Calculated properties

| compound | case | theory | remark | result |
|---|---|---|---|---|
| the reaction TiNF3* + H* → TiNF2* + HF* on N/Ti-terminated TiN(100) | - | harmonic transition-state theory on r²SCAN+rVV10//rev-vdW-DF2 | the same calculation in rev-vdW-DF2 missed its lab check on barriers; freeing the products takes more than this barrier; a reactant or product has no intact minimum | log10 of the forward rate constant in site⁻¹ s⁻¹ at 200 °C and unit coverages -8.0; log10 of the forward rate constant in site⁻¹ s⁻¹ at 300 °C and unit coverages -4.3; log10 of the forward rate constant in site⁻¹ s⁻¹ at 400 °C and unit coverages -1.7 |
| amorphous In-Ga-Zn oxide (In:Ga:Zn = 2:1:2) | In atom (with a share of the trapped electrons; neighbours O at 2.16, 2.24, 2.24, 2.29 and 2.43 Å; nearest metal Zn at 2.66 Å; 2.57 Å from the defect) at interstitial H (charge -1; as a hydroxyl; nearest metals Zn at 2.5 Å, In at 2.6 Å, Ga at 2.6 Å, Zn at 2.6 Å and Zn at 2.7 Å) | r²SCAN | a learned potential made the glass; it may ionize in a larger cell; metals trap two of the electrons, and in HSE06 such forms are almost never as stable as charge +1 | excess s-electron population in the atomic sphere over that of the same atom in the absence of the defect 0.15 |